Computed values

When ε-TiH2 [I4/mmm] (-0.5% biaxial strain in the (110) plane) is calculated with WC, the DOS within ~0.2 eV of EF is 0.358 states/eV per atom and the average Fermi velocity is 2.512 10⁵ m/s.